Q: What does WC give for Pt3ZnSO5 (Pm, #6) (remark: doubtful: it includes the strain energy of another functional's geometry)?
A: The energy of mixing from Pt3ZnO6 and Pt3ZnS6 in the Cmmm structure is 40.91 meV/atom.

Q: What does SevenNet-0 (machine-learned potential) give for Pt3ZnS5O (Amm2, #38) (remark: doubtful: the cell and its end members may not have kept one structure)?
A: The energy of mixing from Pt3ZnO6 and Pt3ZnS6 in the Cmmm structure is 30.99 meV/atom.